First-principles data

transition-state theory on optB88-vdW//r2SCAN+rVV10 run on a-Si3N4 surface bearing 4.3 NH2 groups and 4.3 NH groups per nm², reaction [C5H7O2]* + Mo(MeCp)(CO)2(NO) → [C5H7O2]Mo(MeCp)(CO)(NO)* + CO (Mo(MeCp)(CO)2(NO) = dicarbonyl(methylcyclopentadienyl)(nitrosyl)molybdenum) at a full inhibitor layer of acetylacetone (enol) (bound by Hacac + NH2* → C5H7O2* + NH3; 3.4 per nm²), less one molecule per cell,, 1.16 nm² cell, gas at 10 Pa (remark: not checked against measurements; its edge-sharing tetrahedra may be unusually reactive; one patch of a glass that a learned potential made; the slab has a lower form; with estimated vibrations) finished: E_a for desorption of the gaseous product (Arrhenius, 250 °C) = 0.24 eV, log10 of the first-order rate constant for desorption of the gaseous product in s⁻¹ at 250 °C = 11.5